{"formula": "Sr2SF2 (0001) surface", "sg": "P-3m1", "xc": "r2SCAN", "surface energy [J/m^2]": 0.46}
{"formula": "Fe5Si2B (110) surface", "sg": "I4/mcm", "xc": "r2SCAN", "surface energy [J/m^2]": 2.19}
{"formula": "Sn3Fe2ZnCu6S12 (105) surface", "sg": "I-4", "xc": "r2SCAN", "remark": "may be polar", "surface energy [J/m^2]": 0.51}
{"formula": "Al4Co5Mn (0001) surface", "sg": "R-3m", "xc": "r2SCAN", "surface energy [J/m^2]": 2.50}
{"formula": "GaNb5Sb2 (321) surface", "sg": "I4/mcm", "xc": "r2SCAN", "surface energy [J/m^2]": 1.84}
{"formula": "BaMg2Cl6", "sg": "P-31m", "case": "(11-20) surface", "xc": "r2SCAN", "surface energy [J/m^2]": 0.31}
{"formula": "La2Ni2Ag", "sg": "Cmmm", "case": "(151) surface, no spin", "xc": "r2SCAN", "surface energy [J/m^2]": 0.94}
{"formula": "La2GdO3", "sg": "P-3m1", "case": "(10-12) surface", "xc": "r2SCAN", "surface energy [J/m^2]": 0.88}
{"formula": "CaGdAl4", "sg": "F-43m", "case": "(311) surface", "xc": "r2SCAN", "surface energy [J/m^2]": 1.14}
{"formula": "CuHf4Si4 (20-1) surface", "sg": "C2/m", "xc": "r2SCAN", "surface energy [J/m^2]": 2.01}
{"formula": "SbS2 (010) surface", "sg": "P2_1", "xc": "r2SCAN+rVV10", "surface energy [J/m^2]": 0.25}
{"formula": "InCuSiTe4 (100) surface", "sg": "I-4", "xc": "r2SCAN+rVV10", "surface energy [J/m^2]": 0.49}
{"formula": "YCo3Ni2", "sg": "P6/mmm", "case": "(0001) surface", "xc": "r2SCAN", "surface energy [J/m^2]": 2.23}
{"formula": "PtSe2", "sg": "P-3m1", "case": "(0001) surface", "xc": "r2SCAN", "surface energy [J/m^2]": 0.04}
{"formula": "scheelite ReNaO4 (001) surface", "xc": "r2SCAN", "surface energy [J/m^2]": 0.25}
{"formula": "rhombohedral Sn2K2O3 (01-15) surface", "sg": "R-3m", "xc": "r2SCAN+rVV10", "surface energy [J/m^2]": 0.59}
{"formula": "Ni6FeZr2 (011) surface", "sg": "C2/m", "xc": "r2SCAN", "surface energy [J/m^2]": 2.41}
{"formula": "Bi2MnTi4 (210) surface", "sg": "I4/mcm", "xc": "r2SCAN+rVV10", "surface energy [J/m^2]": 1.47}
{"formula": "SmZn2", "sg": "Imma", "case": "(121) surface", "xc": "r2SCAN", "surface energy [J/m^2]": 1.11}
{"formula": "NbGeAs (001) surface", "sg": "P4/nmm", "xc": "r2SCAN", "surface energy [J/m^2]": 0.98}
{"formula": "LaSnBi", "sg": "Cmcm", "case": "(010) surface", "xc": "r2SCAN+rVV10", "surface energy [J/m^2]": 1.03}
{"formula": "La4Al3O10", "sg": "I4/mmm", "case": "(001) surface", "xc": "r2SCAN+rVV10", "surface energy [J/m^2]": 1.13}
{"formula": "rhombohedral Co17Y2 (11-20) surface", "xc": "r2SCAN", "surface energy [J/m^2]": 2.17}
{"formula": "Sc4CoZn3", "sg": "P4/mmm", "case": "(001) surface", "xc": "r2SCAN", "surface energy [J/m^2]": 1.47}
{"formula": "CoFe4Nd (21-30) surface", "sg": "P-6m2", "xc": "r2SCAN", "surface energy [J/m^2]": 1.88}
{"formula": "Al5AgS8 (100) surface", "sg": "F-43m", "xc": "r2SCAN+rVV10", "remark": "may be polar", "surface energy [J/m^2]": 0.66}
{"formula": "NbThSi3 (10-10) surface", "sg": "P6_3/mmc", "xc": "r2SCAN", "surface energy [J/m^2]": 1.66}
{"formula": "NiMnSi2 (10-1) surface", "sg": "P2_1", "xc": "r2SCAN", "surface energy [J/m^2]": 1.65}
{"formula": "CdBeGe2P4 (103) surface", "sg": "I-4", "xc": "r2SCAN+rVV10", "remark": "may be polar", "surface energy [J/m^2]": 1.01}
{"formula": "HgMg3Li (001) surface", "sg": "Cmcm", "xc": "r2SCAN", "surface energy [J/m^2]": 0.77}
{"formula": "KBrO4 (102) surface", "sg": "Pnma", "xc": "r2SCAN", "surface energy [J/m^2]": 0.34}
{"formula": "Rh2CaO4 (001) surface", "sg": "Pnma", "xc": "r2SCAN", "surface energy [J/m^2]": 1.67}